| Crystal | Symmetry | System | Functional | Remark | Result |
|---|---|---|---|---|---|
| scission of surface-bound CH3N(CH)CH2 into surface-bound CH3NCH and CH2 on the Al/Ir termination of IrAl(110) | - | - | rev-vdW-DF2 | - | breaking N-C bond distance at the TS 1.99 Å; magnitude of the TS imaginary frequency with the slab atoms held fixed 388 cm⁻¹; net Bader charge of the adsorbate at the transition state -0.65 e; ZPE(TS) − ZPE(reactant state) -0.10 eV |
| amorphous phase of Ga2O3 | - | one He atom, site of lowest insertion energy in one supercell, nearest atom of the unperturbed glass 2.3 Å from its center, tightest contact He–O 2.38 Å | rev-vdW-DF2 on r²SCAN+rVV10 geometries | not checked against measurements; a learned potential made the glass | energy of solution from the gas phase (negative if energetically favourable) 0.28 eV |
| MoOCp adsorbed on Mo(110) | - | - | rev-vdW-DF2 | this method missed its lab check | formation energy referenced to solid Mo and gas-phase CH4, H2O and H2 2.94 eV |
| amorphous Ta2O5 with 4.7 OH per nm² | - | reaction O-H* + Ru(EtCp)2 → O-Ru(EtCp)* + EtCpH (Ru(EtCp)2 = bis(ethylcyclopentadienyl)ruthenium) at a full inhibitor layer of ethanol (bound by EtOH + OH* → C2H5O* + H2O; 4.7 per nm²), less one molecule per cell,, 1.27 nm² cell, gas at 10 Pa | transition-state theory on rev-vdW-DF2//r²SCAN+rVV10 | not checked against measurements; from a constrained structure, not a true saddle; one patch of a glass that a learned potential made; the slab has a lower form; with estimated vibrations | log10(net TOF / s⁻¹) at 150 °C, without competing reactions -15.3; log10(net TOF / s⁻¹) at 250 °C, without competing reactions -12.8; log10(net TOF / s⁻¹) at 350 °C, without competing reactions -11.1 |
| bare W(110) | - | reaction [C5H14NSi]* + Hf(MeCp)2Me(OMe) → Me* + [C5H14NSi]Hf(MeCp)2(OMe)* (Hf(MeCp)2Me(OMe) = methoxo(methyl)bis(methylcyclopentadienyl)hafnium) at a full inhibitor layer of (dimethylamino)trimethylsilane (bound by SiMe3(NMe2) → SiC5H14N* + ½ H2; 2.0 per nm²), 1.48 nm² cell | rev-vdW-DF2//r²SCAN+rVV10 | not checked against measurements; other bonds change too | final-state energy with products adsorbed, relative to reactants at infinite separation 0.11 eV |
| Σ5 (110)/(7-10)[001] asymmetric tilt grain boundary in fcc Cu | - | - | LAK + Landauer transport | the same calculation in r2SCAN missed its lab check | specific resistance (resistance × area) 0.215 fΩ m²; ⟨R⟩ for electrons impinging from the (110) grain 21.6 %; ⟨R⟩ for electrons impinging from the (7-10) grain 17.9 %; Landauer G/A 0.9180 ×10¹⁵ S/m² |
| AuLaSn | P6_3mc | geometry optimized at the r²SCAN level | LAK + Boltzmann transport with a constant relaxation time | the same calculation in r2SCAN missed its lab check on Hall coefficients for a constant mean free path; its Fermi surface is small, so slight doping could change this greatly | low-field ordinary Hall constant at 295 K for a field applied along the a direction (positive if hole-like) 330 ×10⁻¹⁰ m³/C; weak-field ordinary Hall constant at 295 K for a c-axis field (positive if hole-like) 545 ×10⁻¹⁰ m³/C; directional mean of the ordinary Hall coefficient for ω_cτ ≪ 1 at 295 K (R_H < 0 for electrons) 402 ×10⁻¹⁰ m³/C |
| zinc-blende InP | F-43m | Cu at an interstitial site (Cu_i), defect charge +1, conc. 1E20 cm-3, temp. 300 K, relaxation-time approx., w/o free-carrier scattering | r²SCAN + T-matrix and Boltzmann transport | this method missed its lab check on dopants that give free carriers; the defect's scattering is probably a little low; rough, as an atom is too loosely held to be harmonic | 50% accumulation frequency of the lattice thermal conductivity 1.1 THz; phonon mean free path Λ corresponding to a normalized cumulative thermal conductivity of 50% 340 nm |